First-principles data

At the r2SCAN meta-GGA level, a neutral Hf vacancy (site 3 of 3) in Hf5ZrN6 [P-6m2] (48-atom cell, from the pure elements) (remark: doubtful: it includes the strain energy of another functional's geometry) shows an E_form of 3.97 eV.
At the rSCAN level, a neutral Mo-on-Ta antisite (next to 6 N) in TaMoCN [P-6m2] (32-atom cell, from the pure elements) (remark: doubtful: it includes the strain energy of another functional's geometry) shows an E_form of 0.84 eV.
According to r2SCAN meta-GGA, a neutral native O interstitial in rutile-type silicon dioxide (under -3.6% of biaxial strain in the (001) plane, 24-atom cell, Si-rich) (remark: doubtful: it includes the strain energy of another functional's geometry) has an E_form of 10.30 eV.
According to MACE-MPA-0 (machine-learned potential), a neutral Ge vacancy (site 2 of 2) in Ge2SSe [Cm] (36-atom cell, from the pure elements) has an E_form of -0.20 eV.
At the PBE+D3(BJ) level, neutral antisite In on the Te sublattice (next to 3 Ga) in InGa3Te2Se2 [P3m1] (32-atom cell, from the pure elements) shows an E_form of 1.85 eV.
At the PET-OMat-S (machine-learned potential) level, a neutral As vacancy in a sheet of As2Se3 (30-atom cell, As-rich) (remark: doubtful: it relaxed to a cell whose proportions differ from the given one's by over 8%) shows an E_form of 1.19 eV.
At the DFT (PBE) level, a neutral W vacancy (site 1 of 2) in TaW2N3 [P31c] (36-atom cell, from the pure elements) shows an E_form of -2.61 eV.
According to DFT (PBEsol), a neutral Sn vacancy (next to 6 Au) in Au5CuSn6 [C2/m] (36-atom cell, from the pure elements) has an E_form of 1.42 eV.
At the PET-OMAD-S (machine-learned potential) level, a neutral Zr vacancy in Hf2ZrSe3Te3 [P3m1] (36-atom cell, from the pure elements) (remark: doubtful: it includes the strain energy of another functional's geometry) shows an E_form of 4.84 eV.
According to PET-OMat-S+D3(BJ) (machine-learned potential), a neutral H interstitial in C [Fd-3m] (32-atom cell, from the pure elements) has an E_form of 3.40 eV.
According to rev-vdW-DF2, a neutral Te-on-Pt antisite in SnPtTe4 [P2/m] (24-atom cell, from the pure elements) has an E_form of 1.53 eV.
According to DFT (PBE), a neutral N vacancy in HfZrCN [P4/mmm] (32-atom cell, from the pure elements) has an E_form of 3.55 eV.